First-principles data

crystal; symmetry; theory; Curie–Weiss temperature [K]
orthorhombic EuSi₆; Cmcm; r2SCAN+U; 13